- amorphous In-Ga-Zn oxide (In:Ga:Zn = 1:3:2), Ga atom (bonded to 4 O; 3.44 Å from the defect) at an O vacancy holding one H (charge -1; as H on metal; the missing O was bonded to 1 In, 1 Ga and 1 Zn; nearest metals Zn at 1.8 Å, In at 2.3 Å, Ga at 2.8 Å, Zn at 3.2 Å and Ga at 3.5 Å): LAK on r2SCAN geometries (remark: such values missed their lab check; a learned potential made the glass; metals trap two of the electrons, and in HSE06 such forms are almost never as stable as charge +1; includes a lasting rearrangement of the glass; the sign means little, as η is near 1) ⁷¹Ga quadrupolar coupling constant C_Q 6.0 MHz